First-principles data

We ran RPBE on Mg2Cd2Zn3Se7 [R3m] and found that its B_0 is 49 GPa.
When Ga5P2As3 [R3m] is calculated with revPBE+D3(BJ) (remark: doubtful: it includes the strain energy of another functional's geometry), the E_form is -0.3 eV atom⁻¹.